{"compound": "Ba3K", "space_group": "Fm-3m", "method": "LDA (VWN)", "remark": "doubtful: it includes the strain energy of another functional's geometry", "energy of mixing from K and Ba in the Im-3m structure [meV/atom]": 127.3}